First-principles data

LAK on r2SCAN geometries predicts that 4H-SiC (P63mc) doped with sulfur to 1.3×10²¹ cm⁻³ (2.78% of the silicon sites) (periodic array of neutral dopants, hexagonal site beside 4 C, at the undoped r2SCAN lattice, site symmetry m, no SOC) (remark: not checked against measurements; another form is close in energy, and other methods may prefer it) has a calculated mean energy of the second-lowest impurity band in the gap above the valence band edge of 2.96 eV, a calculated second-lowest gap impurity band minimum relative to the VBM of 2.53 eV, a calculated second-lowest in-gap impurity-band top, E − E_VBM of 3.20 eV, a filling of the second-lowest impurity band in the gap of 0.0 %, a S-projected weight of the second-lowest impurity band within the bandgap of 28 % and a sulfur-neighbour weight of the 2nd-lowest impurity band in the gap of 34 %. r²SCAN gives Sn_Mg-doped MgZnO2 (Pmc21) at 6.25% site fraction, 1.3×10²¹ Sn/cm³ (ordered alloy supercell, periodic charge-neutral doping, pristine r2SCAN lattice constants, SOC not included) (remark: not checked against measurements) a calculated mean energy of the second-lowest impurity band in the gap above the valence band edge of 1.50 eV, a calculated second-lowest gap impurity band minimum relative to the VBM of 1.28 eV, a calculated second-lowest in-gap impurity-band top, E − E_VBM of 1.54 eV, a filling of the second-lowest impurity band in the gap of 100 %, a Sn-projected weight of the second-lowest impurity band within the bandgap of 29 % and a tin-neighbour weight of the 2nd-lowest impurity band in the gap of 52 %.